Computed values

When the (10-1) surface of Y5V2O12 [P-1] is calculated with r2SCAN+U, the surface energy is 1.0 J/m2.
We ran DFT-r2SCAN on the (010) surface of monoclinic Rb₃BAs₂ [C2/c] and found that its surface energy is 0.2 J/m2.
When the (001) surface of CsBaPO4 [P21/m] is calculated with DFT-r2SCAN, the surface energy is 0.2 J/m2.
When the (100) surface of cubic Co₂MnSn [F4̄3m] is calculated with DFT-r2SCAN, the surface energy is 1.2 J/m2.
We ran DFT-r2SCAN on the (213̄0) surface of wurtzite aluminium nitride and found that its surface energy is 2.5 J/m2.
When the (110) surface of tetragonal In₂SnS [I4̄2d] is calculated with r2SCAN+rVV10, the surface energy is 0.5 J/m2.
We ran DFT-r2SCAN on the (310) surface of monoclinic Fe₆Ga [C2/m] and found that its surface energy is 2.4 J/m2.
We ran DFT-r2SCAN on the (010) surface of orthorhombic Mg₂ZnSeS₂ [Cmc2₁] and found that its surface energy is 0.5 J/m2.
We ran DFT-PBEsol on the (332) surface of Nb4CoSi [P4/mcc] (no spin) and found that its surface energy is 2.7 J/m2.
We ran DFT-r2SCAN on the (112̄2) surface of hexagonal Ti₅Sn₃ [P6₃/mcm] and found that its surface energy is 1.6 J/m2.
We ran DFT-r2SCAN on the (101) surface of orthorhombic yttrium orthoborate [Pnma] and found that its surface energy is 0.9 J/m2.
When the (001) surface of wollastonite (monocalcium silicate) [P1̄] is calculated with DFT-r2SCAN, the surface energy is 0.8 J/m2.
We ran DFT-r2SCAN on the (20-21) surface of La2Mn3Cu9As7 [P-6] and found that its surface energy is 0.9 J/m2.
When the (211) surface of tolovkite (IrSbS) [P2₁3] is calculated with DFT-r2SCAN (remark: may be polar), the surface energy is 1.6 J/m2.
When the (10-1) surface of Fe8Co2Ga [C2/m] is calculated with DFT-r2SCAN, the surface energy is 2.3 J/m2.
We ran r2SCAN+rVV10 on the (100) surface of monoclinic CoC₅H₅O₄NS·3H₂O [P2₁] and found that its surface energy is 0.3 J/m2.
When the (101̄1) surface of rhombohedral K₄MnF₆ [R3̄c] is calculated with r2SCAN+U, the surface energy is 0.4 J/m2.
When the (110) surface of monoclinic ZnSnAsP [Cc] is calculated with r2SCAN+rVV10 (remark: may be polar), the surface energy is 1.0 J/m2.
When the (011) surface of monoclinic Bi₆Zn₂Ru₈O₂₇ [C2] is calculated with DFT-r2SCAN, the surface energy is 1.1 J/m2.
We ran DFT-r2SCAN on the (112̄2) surface of hexagonal HfZr₅N₆ [P6₃/mcm] and found that its surface energy is 2.1 J/m2.
When the (11-1) surface of TeSeO4 [Ima2] is calculated with DFT-r2SCAN, the surface energy is 0.4 J/m2.
We ran r2SCAN+rVV10 on the (11̄0) surface of triclinic C₂₀H₄B₂F₁₀ [P1̄] and found that its surface energy is 0.2 J/m2.
We ran DFT-r2SCAN on the (112) surface of ThCo2Sn2 [P4/nmm] and found that its surface energy is 1.2 J/m2.
We ran r2SCAN+rVV10 on the (103) surface of tetragonal Cd₄TeSe₂S [I4̄2m] and found that its surface energy is 0.6 J/m2.
When the (10-1) surface of YSb3Se6 [P21/m] is calculated with r2SCAN+rVV10, the surface energy is 0.3 J/m2.
When the (041) surface of orthorhombic Zr₈Bi [Cmcm] is calculated with DFT-r2SCAN, the surface energy is 1.6 J/m2.
When the (211) surface of Al2SnO4 [Ama2] is calculated with r2SCAN+rVV10 (remark: may be polar), the surface energy is 1.3 J/m2.
We ran r2SCAN+rVV10 on the (110) surface of cubic CsSnCl3 [Pm-3m] (remark: may be polar) and found that its surface energy is 0.5 J/m2.
We ran DFT-r2SCAN on the (100) surface of monoclinic Sr₃Ga₂O₆ [P2₁/c] and found that its surface energy is 0.6 J/m2.
We ran r2SCAN+rVV10 on the (210) surface of cubic Th₂OsSn [Fm3̄m] (remark: perhaps lowered by a distortion) and found that its surface energy is 0.5 J/m2.
We ran DFT-r2SCAN on the (0001) surface of trigonal K₃NaP₂O₆F₂ [P3̄m1] (remark: may be polar) and found that its surface energy is 0.8 J/m2.
We ran DFT-r2SCAN on the (010) surface of monoclinic CrMnSi₂ [P2₁] and found that its surface energy is 2.0 J/m2.